With r²SCAN+U, we obtain for VAsO3 (Pnma) a modulus of elasticity in shear of 84 GPa and an elastic modulus of 213 GPa.

With r²SCAN+rVV10, we obtain for MnLiAs (P4/nmm) a modulus of elasticity in shear of 42 GPa and an elastic modulus of 101 GPa.